## Cd₃Ti deposited on SiO₂
r2SCAN results
remark: a learned potential made the glass
effective work function of the metal on the dielectric: 3.71 eV
Φm,vac (separated metal slab): 3.87 eV
unrelaxed work of separation: 0.164 J m⁻²

## BiGeTe3 (P-31m)
rVV10 results
ρ_calc: 6.28 g/cm3
E_hull (compound itself excluded from the hull): 18 meV/atom
N(EF): 0.02 per eV per atom

## film of hexagonal Zn (0001) on antifluorite K₂Te (111)
r2SCAN+rVV10 results
shortest distance across the interface: 2.96 Å
interface dipole potential step ΔV: 2.13 eV

## film of tetragonal Ta₃B₂ (111) on orthorhombic Bi₂GeO₅ (110)
r2SCAN+rVV10 results
remark: this method failed a lab check: work of separation
work of separation per unit area: 3.34 J m⁻²

## Fm-3m Al(110) on P6/mmm AlB2(10-11), fit 4
r2SCAN+rVV10 results
work of separation per unit area: 1.73 J m⁻²
shortest distance across the interface: 2.14 Å
work function of Al minus that of AlB₂: -0.364 eV

## Ru (0001) on top of Si-terminated X1 oxyorthosilicate-structured La₂SiO₅ (010)
r2SCAN+rVV10 with HSE06 band edges results
electron Schottky barrier: 2.27 eV

## Pm-3m NdCd(110) on R-3 MnTiO3(01-12)
r2SCAN+rVV10 results
remark: this method failed a lab check: work of separation
work of separation per unit area: 1.58 J m⁻²

## SrGa2As2O7 (R32), (0001) surface
r2SCAN results
surface formation energy: 0.76 J m⁻²

## Cd (0001) on top of fluorite-structured PbF₂ (111)
r2SCAN+rVV10 with HSE06 band edges results
electron Schottky barrier: 1.85 eV

## film of fcc Ag (110) on cubic CoAl (110), fit 2
r2SCAN+rVV10 results
work of separation per unit area: 2.48 J m⁻²
shortest distance across the interface: 2.57 Å
work function of Ag minus that of CoAl: -0.713 eV

## Cr (110) on top of orthorhombic perovskite-structured CaZrO₃ (001)
r2SCAN+rVV10 with HSE06 band edges results
electron Schottky barrier: 0.901 eV

## a-SiO₂/(Lu,Gd)Ox/a-HfO₂ (Lu:Gd = 75:25 in the interlayer)
r2SCAN results
remark: a learned potential made the glass
gate threshold voltage shift: -0.373 V
thickness increase: 2.47 Å
energy per cation relative to the crystalline oxide: 0.120 eV

## interface of β-Al₀.₅In₀.₂₅Ga₁.₂₅O₃ with β-(InₓGa₁₋ₓ)₂O₃ (x = 0.125) on β-Al₀.₅In₀.₂₅Ga₁.₂₅O₃(010)
a dielectric-dependent hybrid + spin-orbit coupling results
remark: this method failed a lab check: barrier for holes
valence band step from β-In₀.₂₅Ga₁.₇₅O₃ to β-Al₀.₅In₀.₂₅Ga₁.₂₅O₃: 0.122 eV

## cubic AlAs (110) with a bcc Mo (110) overlayer
r2SCAN+rVV10 with HSE06 band edges results
remark: this method failed a lab check: a barrier's change between two metals on one substrate
electron Schottky barrier: 0.641 eV
hole Schottky barrier: 1.34 eV

## P4/mcc TaTe4(100) on R-3m SrCN2(01-12)
r2SCAN+rVV10 with HSE06 band edges results
remark: this method failed a lab check: a barrier's change between two metals on one substrate
electron Schottky barrier: 3.37 eV
hole Schottky barrier: 1.04 eV

## BaGeS₃ (P2₁/c)
r2SCAN+rVV10 results
ΔHf: -1.35 eV/atom

## P63/mmc K3As(10-10) on Pn-3m Cu2O(111), fit 2
r2SCAN+rVV10 results
work of separation per unit area: 1.07 J m⁻²
shortest distance across the interface: 2.36 Å
interface dipole potential step ΔV: -3.45 eV

## Sc₃Si₅/InAs (001) contact
r2SCAN with HSE06 band edges results
remark: this method failed a lab check: a barrier's change between two contacts on one III–V crystal; this method failed a lab check: a barrier's change between two nitrides or other such compounds on Si or Ge
electron Schottky barrier: -0.651 eV
hole Schottky barrier: 0.900 eV

## vertical PtTe₂/Bi₂Te₃ heterostructure of monolayers
r2SCAN+rVV10 with HSE06 band edges results
remark: unreliable, as it has next to no gap
conduction band step from Bi₂Te₃ to PtTe₂: 1.03 eV

## Fm-3m ZrO2(111) on Fm-3m SrSe(100)
r2SCAN+rVV10 with HSE06 band edges results
valence band step from SrSe to ZrO₂: -2.30 eV
conduction band step from SrSe to ZrO₂: -0.249 eV

## film of cubic ScPt (110) on tetragonal BaSe₃ (101)
r2SCAN+rVV10 results
shortest distance across the interface: 2.47 Å
interface dipole potential step ΔV: -0.554 eV

## P63mc CdS(10-10) on P-3m1 SrZn2P2(0001)
r2SCAN+rVV10 with HSE06 band edges results
valence band step from SrZn₂P₂ to CdS: -1.09 eV
conduction band step from SrZn₂P₂ to CdS: -0.342 eV

## Pm-3m Ni3Si(110) on I-42d CuBS2(101)
r2SCAN+rVV10 results
shortest distance across the interface: 2.16 Å
interface dipole potential step ΔV: -0.274 eV

## VTe₂–1L-PdS₂ interface
r2SCAN+rVV10 with HSE06 band edges results
remark: this method failed a lab check: a barrier's change between two contacts, against spectra
electron Schottky barrier: 0.890 eV
hole Schottky barrier: 1.35 eV

## Fm-3m TiN(100) on R-3m RbYS2(10-14)
r2SCAN+rVV10 results
shortest distance across the interface: 2.49 Å
interface dipole potential step ΔV: 0.388 eV

## Pm-3m HoTl(110) on F-43m InSb(110)
r2SCAN+rVV10 with HSE06 band edges results
remark: this method failed a lab check: a barrier's change between two metals on one substrate; 4f levels left out
electron Schottky barrier: -0.362 eV
hole Schottky barrier: 0.450 eV

## film of hexagonal Hf (0001) on rhombohedral MoS₂ (0001)
r2SCAN+rVV10 results
remark: this method failed a lab check: work of separation
work of separation per unit area: 2.83 J m⁻²

## P63/mmc MoTe2(0001) on P21/c La2SiO5(10-1)
r2SCAN+rVV10 results
work of separation per unit area: 0.368 J m⁻²
shortest distance across the interface: 3.03 Å
interface dipole potential step ΔV: -0.0417 eV

## film of delafossite PtCoO₂ (0001) on monoclinic Hf₂Te (100)
r2SCAN+rVV10 results
work of separation per unit area: 4.75 J m⁻²
shortest distance across the interface: 2.49 Å
work function of PtCoO₂ minus that of Hf₂Te: 1.18 eV

## R-3c Al2O3(0001) on R-3 NaBiO3(0001)
r2SCAN+rVV10 with HSE06 band edges results
valence band step from NaBiO₃ to Al₂O₃: 1.26 eV
conduction band step from NaBiO₃ to Al₂O₃: 6.83 eV

## film of hexagonal BaAg₅ (101̄0) on tetragonal BaTiO₃ (210)
r2SCAN+rVV10 results
remark: this method failed a lab check: work of separation
work of separation per unit area: 1.24 J m⁻²

## film of orthorhombic InGaN₂ (100) [wurtzite (11-20)] on monoclinic Al₂O₃ (100)
r2SCAN+rVV10 results
work of separation per unit area: 0.815 J m⁻²
shortest distance across the interface: 2.03 Å
interface dipole potential step ΔV: 0.224 eV